Na3 O3 S1 V1 in R3c by r²SCAN -> rms displacement at 298 K (Na, c) 0.128 Å, rms displacement at 298 K (Na, perpendicular to c) 0.141 Å, rms displacement at 298 K (V, c) 0.099 Å, rms displacement at 298 K (V, perpendicular to c) 0.103 Å, rms displacement at 298 K (O, c) 0.116 Å, rms displacement at 298 K (O, perpendicular to c) 0.133 Å